Q: What does PW6B95-D3(BJ)//ωB97X-D3(BJ) give for the product complex of the gas-phase abstraction Rh(EtCp)(CO)2 + F → Rh(cyclo[C(CHCH3)CHCHCHCH])(CO)2 + HF (multiplicity = 2) (remark: not checked against measurements)?
A: The ΔH(298 K) relative to separated reactants is -225.5 kJ/mol.

Q: What does DFT-HSE06 give for a Ta dopant on a Zr site adjacent to a Sc dopant on a Zr site in monoclinic ZrO₂ (P2₁/c, no. 14) (charge -1, spin 1/2, about C1 symmetry, nucleus: O with 3 Zr at 2.15 to 2.27 Å and 1 Ta at 2.16 Å, 2.16 Å from the atom with the most spin)?
A: The ¹⁷O isotropic hyperfine coupling constant is 0.90 MHz, the axial component of the ¹⁷O hyperfine tensor, (A∥ − A_iso)/2 is -3.77 MHz, the nuclear quadrupole coupling constant of ¹⁷O is -1.09 MHz, the η_EFG is 0.89, the Voronoi atomic spin population ρ is 0.038 electrons and the PAW-sphere p spin population of the atom is 0.007 electrons.

Task: estimate the result of a mean-field microkinetic model on optB88-vdW//rev-vdW-DF2 (worse than guessing on published processes) for thermal ALD of CuAl2 on Al/Cu-terminated θ-CuAl2(101) from [Cu(Me-amd)]2, then Al(C2H5)3 (doses: 10 Pa for 2 s then 100 Pa for 10 s, with 5 s purges, Me-amd: N,N'-dimethylacetamidinate) (remark: this model missed its lab check; growth from the precursor alone may be false; the precursor already loosens a ligand as it lands; the model has no sink for the precursor's carbon, so any that stays limits growth; saturation is unsure, as dense layers rebuild the surface; no growth of CuAl2, with solid C favoured; that may be false, as this functional puts deposition too far uphill).
Answer: net GPC (Al, 100 °C) 0.00 atoms/nm² and net GPC (Cu, 100 °C) 0.012 atoms/nm²

Task: estimate the DFT-r2SCAN result for lithium impurity atoms dissolved in hafnium boride (HfB₂) (P6/mmm, no. 191) (rich limits from the elemental reference phases or the onset of spontaneous vacancy formation, neglecting secondary compound phases) (remark: this method missed its lab check; may not be converged with the cell's size; this route is in doubt).
Answer: equilibrium activation energy for diffusion by the Hf vacancy mechanism, relative to its most stable site (Hf-rich limit) 10.14 eV and B-rich equilibrium activation enthalpy of diffusion via V_Hf, with its most stable site as the zero of energy 6.93 eV

Q: What does RPBE give for an ordered alloy formed by replacing 1 out of every 16 Cu atoms with Li in Cu (Fm-3m, no. 225) (Cu₁₅Li (neutral, Im-3m), loaded in tension along [110] with the transverse and shear stresses relaxed)?
A: The true tensile stress σ at ε = 1% is 1.06 GPa, the true tensile stress σ at ε = 2.5% is 2.38 GPa, the true tensile stress σ at ε = 5% is 3.66 GPa, the true tensile stress σ at ε = 6.2% is 3.99 GPa, the true tensile stress σ at ε = 7.5% is 4.15 GPa and the true tensile stress σ at ε = 8.8% is 4.02 GPa.

Task: estimate the r2SCAN on HSE06 geometries result for N on O's site next to a vacancy of Y in cubic Y2O3 (Ia-3) (charge +1, spin 1/2, on the Y site with 6 O at a mean 2.28 Å, about C1 symmetry, nucleus: Y with 6 O at 2.22 to 2.44 Å and 1 N at 2.94 Å, 2.94 Å from the atom with the most spin) (remark: the isotropic part lacks core polarization).
Answer: ⁸⁹Y isotropic hyperfine coupling constant 1.40 MHz and Y-89 axial HFCC b (A∥ = a_iso + 2b) -0.33 MHz

Task: estimate the rev-vdW-DF2 result for the band of the skeletal bend at N bonded to two Au and two C (mixed with the rock of CH3 bonded to N; the higher in wavenumber of 2 such; one mode per cell) at the reacting site after the step SiMe3(NMe2) → SiMe3* + NMe2* on clean Au(111) (slab model with a cell area of 1.2 nm²) (remark: such values missed their lab check in r2SCAN+rVV10; the real surface's full reconstruction is left out; the product may have lower forms).
Answer: harmonic wavenumber 471 cm-1

Task: estimate the r2SCAN with semicore states result for an O atom (bonded to 3 Ga at 1.83 to 1.90 Å) in amorphous GaZnO_x (Ga/Zn = 1/1) (defect-free, melt-quenched sample 6) (remark: such values missed their lab check; a learned potential made the glass).
Answer: ¹⁷O quadrupole coupling constant (C_Q) 5.61 MHz

Q: What does rev-vdW-DF2 give for Ni adsorbed on free-standing monolayer 1T-SnS₂ (remark: the adatom has sunk in, nearly as a split interstitial; such values missed their lab check)?
A: The transition level ε(+/0) measured from the VBM is 0.46 eV, the transition level ε(+/0) measured down from the CBM is 1.03 eV and the Fermi-level position of the +1/0 charge-state transition, with the vacuum level as zero is -6.49 eV.

Task: estimate the r2SCAN+rVV10 result for the reaction O-H* + O-Ti(OiPr)3* → (O)2Ti(OiPr)2* + iPrOH (later ligand exchange; following O-H* + Ti(OiPr)4 → O-Ti(OiPr)3* + iPrOH; the grafted Ti is bonded to two O of the surface) on hydroxylated monoclinic HfO2(-111), with 2.3 terminal OH and 2.3 bridging OH per nm² (1.31 nm² cell) (remark: this method missed its lab check on barriers; a higher saddle may lie on the way; a lower path may exist).
Answer: energy barrier 1.41 eV, reverse activation energy from the adsorbed products 0.00 eV and ΔE‡_overall, largest rise from any state to a subsequent one, desorption step included 2.89 eV

Q: What does r2SCAN molecular dynamics give for one impact of a neutral 50 eV Ar atom on Mo(110), with half a layer of O in threefold hollows (2×1) (incident at 75° from the normal, on a line that passes 1.77 Å from O 1.1 Å above the top and 0.94 Å from O 1.1 Å above the top, slab at 0 K, depths below the host's highest atom, negative above it) (remark: one trajectory, not a mean)?
A: The potential energy gain after 25.9 fs is 0.00 eV, the potential energy gain after 30.1 fs is 0.30 eV, the potential energy gain after 60 fs is 1.46 eV, the potential energy gain after 71.3 fs is 4.98 eV, the potential energy gain after 86.7 fs is 3.84 eV and the potential energy gain after 122.5 fs is 3.71 eV.

Task: estimate the r2SCAN+rVV10 result for initially bare anatase TiO2(001), after replacing 3.1 O per nm² by 2 Br each (1.28 nm² cell) (remark: a rebuilt layer, which a real surface needn't reach; the starting surface has a lower form).
Answer: number of severed backbonds in the slab cell 4

Q: What does r2SCAN+rVV10 give for interstitial C at the coincidence interface of Si-terminated CoSi2(111) with two sheets of graphene (one solute per 1.10 nm² of interface, 3:7 surface-cell match, rotation angle 10.9°, graphene under 0.1% and 0.1% in-plane strain) (remark: the same calculation in r2SCAN missed its lab check; an idealized interface, with no sites tried inside the graphene; it's nearly two separate defects in one place; on the faces it's nearly two separate defects)?
A: The Rice-Wang strengthening energy per solute atom (positive = strengthening, negative = embrittling), solute remaining on the CoSi₂ surface is -0.03 eV.

Q: What does r2SCAN ΔSCF on r2SCAN+rVV10 geometries give for an O atom (bonded to C, and to 2 Cu of the surface) of intact adsorbed Mo(CO)6 on bare Cu2O(111) (coverage 0.81 per nm²) (remark: not checked against measurements; another termination may be more stable; the surface is metastable, as it has a lower form; partly dissociated, with a bond stretched by over 18%; includes a rearrangement of the slab; a bond of the surface opens)?
A: The initial-state part of the O 1s shift (relative to O bonded to C in gaseous hexacarbonylmolybdenum) is -1.25 eV.

Q: What does DD-r2SCAN give for a Sb dopant on a Hf site in zircon-type HfSiO₄ (N↑ − N↓ equivalent to 1 μB at q = -2 and 0 μB at q = -3) (remark: one charge is never the lowest (negative U))?
A: The transition level ε(2−/3−) measured from the VBM is 7.51 eV and the transition level ε(2−/3−) measured down from the CBM is 1.07 eV.

Q: What does rev-vdW-DF2//r2SCAN+rVV10 give for the reaction ZrCl3* + F* + SiCl4(g) → ZrCl4* + SiFCl3(g) at a top Zr atom (originally bonded to 6 F; already out on the surface, 6.4 Å from its lattice site) on fluorinated m-ZrO₂(-111) with 18.0 F/nm² (for a reconstructed variant of the surface, lateral cell area 1.33 nm²) (remark: not checked against measurements; a state may be metastable; the surface has many rebuilt forms, and lower ones may exist; the surface is metastable, as it has a lower form)?
A: The ligand-uptake reaction energy is 0.03 eV.

Task: estimate the TASK on r2SCAN geometries result for O-doped 3C-SiC (F-43m, 7.6×10²⁰ cm⁻³, 1.56% of Si sites substituted) (periodic impurities in the neutral charge state, lattice vectors from r2SCAN before doping, defect point group C_2v, SOC off) (remark: not checked against measurements).
Answer: theoretical average energy above E_v of the dopant-induced gap band in the minority-spin channel 1.85 eV, theoretical bottom of the dopant-induced minority-spin band in the bandgap, referenced to the top of the valence band 1.56 eV, theoretical upper edge of the minority-spin impurity band in the gap, measured from the valence band maximum 1.98 eV, degree of filling of the minority-spin dopant band in the forbidden gap 0.0 %, O site-projected character of the minority-spin impurity band (IB) within the bandgap 9 % and combined contribution of the sites adjacent to the O dopant to the spin-minority defect band in the gap 45 %

Task: estimate the r2SCAN+rVV10 result for vacancy-compensated Ba-doped Pca2₁ Hf₀.₅Zr₀.₅O₂, Ba on 6.25% of cation sites and vacancies on 3.12% of O sites ((001) film, 0% biaxial strain, Hf₁₅Zr₁₅Ba₂O₆₂ SQS cell, single domain, axis 1 = long axis, axis 3 ∥ P (fluorite reference)) (remark: not checked against measurements).
Answer: e33 -1.57 C/m2, e31 -1.53 C/m2, e32 -2.00 C/m2, e15 -0.30 C/m2 and e24 0.50 C/m2

Task: estimate the PBEsol ΔSCF on r2SCAN+rVV10 geometries result for a C atom (bonded to 3 H and N; C-N 1.50 Å) of intact adsorbed HNMe2 on partially F-terminated AlN(0001) (three F to every four top Al atoms) (adsorption density 1.00 nm⁻²) (remark: not checked against measurements; the slab has an unscreened polarization field; a bond of the surface opens).
Answer: ΔBE(C 1s) relative to C bonded to 3 H and N in HNMe2(g) -0.38 eV

Q: What does r2SCAN on HSE06 geometries give for a Hg dopant on a Si site in low quartz (SiO₂) (charge +1, spin 3/2, about C1 symmetry, nucleus: Si with 4 O at 1.60 to 1.67 Å, 1.67 Å from the atom with the most spin) (remark: a lower, rearranged state exists; the ground state is unsure; the isotropic part lacks core polarization)?
A: The isotropic HFCC of ²⁹Si is 11.3 MHz and the b(²⁹Si) (A∥ = a + 2b) is -0.30 MHz.

Task: estimate the rev-vdW-DF2 result for the band of the antisymmetric Rh-O stretch of O bonded to C and three Rh (mixed with the skeletal bend at Rh bonded to O and 9 Rh; 2 modes per cell) at the reacting site before the step OMe* → O* + CH3* (earlier: OMe is adsorbed alone) on clean Rh(111) (slab model with a cell area of 1.0 nm²) (remark: not checked against measurements).
Answer: IR intensity per cell from the dynamic dipole normal to the surface 0.0 km/mol

Q: What does r2SCAN+rVV10 give for a C atom (in C12H31MoN4; bonded to N and 3 C; one of 2 alike) of reacted Mo(NtBu)2(NMe2)2 (turned into C12H31MoN4 (with H from the slab, on O)) on a-Al₂O₃ (7.2 OH/nm²) (adsorption density 0.45 nm⁻²) (remark: one small patch, and a learned potential made the glass; the surface is metastable, as it has a lower form; other products may be lower)?
A: The bond length d(C-N) is 1.44 Å, the interatomic distance between bonded C atoms is 1.53 Å and the height along the surface normal, measured from the adsorbate-free slab's topmost heavy atom is 3.5 Å.

Q: What does r2SCAN+rVV10 give for rock salt GaN with Li on 4.17% of the cation sites and Ti on 8.33% of the cation sites (stress-free, one quasi-random Ga42Ti4Li2N48 cell)?
A: The volume per cation is 18.75 Å^3.

Task: estimate the r2SCAN on HSE06 geometries result for an oxygen divacancy in indium gallium zinc oxide (InGaZnO₄) (P2/m, no. 10) (Ga and Zn ordered in rows, charge +1, spin 1/2, on the O site with 3 In and 1 Zn at a mean 2.12 Å and the O site with 3 In and 1 Zn at a mean 2.12 Å, about C2h symmetry, nucleus: O with 1 Zn at 1.98 Å and 3 In at 2.15 to 2.17 Å, 3.91 Å from the atom with the most spin, mean of 4 alike) (remark: this charge is never the stable one; the sign means little, as η is near 1).
Answer: nuclear quadrupole coupling constant of ¹⁷O 1.03 MHz

Task: estimate the HSE06-D3(BJ)//r2SCAN+rVV10 result for the reaction Co* + 2 Cl* + HI(g) → CoClI(g) + HCl(g) at the added Co atom (originally bonded to 4 Cl) on CoCl₂(10-14) with an extra CoCl₂ formula unit (in-plane supercell area: 1.49 nm2) (remark: r2SCAN+rVV10 missed its lab check on which materials etch).
Answer: energy of the overall reaction per atom removed 1.23 eV

Q: What does PBE0-D3(BJ)/SMD//B3LYP-D4 with no outer waters and a literature proton hydration energy give for the aqueous equilibrium [Ag(C2H7NO)(H2O)]⁺ ⇌ [Ag(C2H7NO)(OH)] + H⁺ (ligand, in any protonation state: ethanolamine) (remark: the same calculation in ωB97M-V/SMD missed its lab check; the method's mean absolute error on like measurements is 4.1 log units)?
A: The acid dissociation constant (pKa) at 25 °C is 11.8.

Q: What does HSE06 on r2SCAN geometries give for a Zn atom (neighbours O at 1.92, 1.92 and 2.07 Å; H at 1.68 Å; nearest metal Zn at 2.67 Å; 1.68 Å from the defect) at interstitial H (charge -1; as H on metal; nearest metals Zn at 1.7 Å, Zn at 1.7 Å, Zn at 3.1 Å, Zn at 3.1 Å and Zn at 3.3 Å) in a-InGaZnO (In:Ga:Zn = 1:3:6) (remark: such values missed their lab check; a learned potential made the glass; usually not the lowest form at this charge; the sign means little, as η is near 1)?
A: The C_Q(⁶⁷Zn) is -19.9 MHz and the quadrupolar asymmetry is 0.96.

Q: What does r2SCAN ΔSCF give for a substitutional Ge impurity adjacent to a substitutional Be impurity in diamond (C) (charge 0, atom: Ge with 6 C at 1.83 to 2.33 Å and 1 Be at 1.98 Å, part of the defect) (remark: such values missed their lab check; one k-point can split like atoms by about 0.3 eV)?
A: The Ge 2p core-level binding energy shift relative to substitutional Ge on the C site in charge state 0 is 0.42 eV, the initial-state contribution to the Ge 2p core-level shift relative to substitutional Ge on the C site in charge state 0 is 0.41 eV and the core-hole screening contribution to the Ge 2p binding-energy shift with respect to substitutional Ge_C with charge 0 is 0.01 eV.

Task: estimate the ωB97M-V//ωB97X-D3(BJ) result for the gas-phase addition W((CH₃)₃CN)2(N(CH₃)₂)2 + N₂H₄ → W((CH₃)₃CNH)((CH₃)₃CN)(N(CH₃)₂)2(NH₂NH).
Answer: κ_Eck at 100 °C for the highest-lying TS 6.1, κ_Eck at 200 °C for the highest-lying TS 2.8, κ_Eck at 300 °C for the highest-lying TS 2 and κ_Eck at 400 °C for the highest-lying TS 1.6

Q: What does binary-encounter-Bethe (BEB) theory on G0W0 levels//ωB97X-D3(BJ) give for gaseous TaF5(NH3) (name: amminepentafluorotantalum) (remark: not checked against measurements)?
A: The total electron-impact ionization cross section Q_ion(15 eV) is 0.0943 Å², the total electron-impact ionization cross section Q_ion(20 eV) is 1.98 Å², the total electron-impact ionization cross section Q_ion(30 eV) is 5.88 Å², the total electron-impact ionization cross section Q_ion(50 eV) is 10.0 Å², the total electron-impact ionization cross section Q_ion(70 eV) is 11.8 Å² and the total electron-impact ionization cross section Q_ion(100 eV) is 12.6 Å².

Q: What does LAK on r2SCAN geometries give for an O atom (bonded to 2 In and 1 Ga; 3.07 Å from the defect) at interstitial H (charge -1; as H on metal; nearest metals Ga at 1.6 Å, Ga at 2.9 Å, In at 2.9 Å, In at 3.0 Å and Ga at 3.2 Å) in amorphous In-Ga oxide (In:Ga = 3:1) (remark: such values missed their lab check; a learned potential made the glass; usually not the lowest form at this charge)?
A: The ¹⁷O quadrupole coupling constant (C_Q) is 4.90 MHz.

Q: What does ωB97X-D3(BJ) give for gaseous Se(NEt2)(OH)⁺ (doublet, cation of: (diethylamido)(hydroxo)selenium) (remark: the ion is at best metastable)?
A: The ZPVE is 4.202 eV.